Simulation summary

Calculations on Ra3SnSe3S in No. 36 with r2SCAN+rVV10 yield a magnetization M of 0.00 μB/atom.

With r2SCAN, we obtain for ScZrTcZn in No. 216 a magnetization M of 0.00 μB/atom.

With r2SCAN+rVV10, we obtain for NaBiZn2Te4 in No. 164 a magnetization M of 0.00 μB/atom.

With r2SCAN, we obtain for NaCaIrH6 in No. 216 a magnetization M of 0.00 μB/atom.

With PBEsol, we obtain for PaPtP in No. 194 a magnetization M of 0.00 μB/atom.

With r2SCAN+rVV10, we obtain for K2AlHTe2 in No. 72 a magnetization M of 0.00 μB/atom.

Calculations on CaInI3 in No. 63 with r2SCAN+rVV10 yield a magnetization M of 0.00 μB/atom.

Calculations on magnesium orthotitanate in No. 62 with r2SCAN yield a magnetization M of 0.00 μB/atom.

With r2SCAN, we obtain for HgZnGeS4 in I-4 a magnetization M of 0.00 μB/atom.

Calculations on cadmium metagermanate in No. 163 with HSE06 yield a magnetization M of 0.00 μB/atom.

With rev-vdW-DF2, we obtain for W2N3H in No. 194 a magnetization M of 0.00 μB/atom.

Calculations on W2MoSe6 in P-62m with r2SCAN yield a magnetization M of 0.00 μB/atom.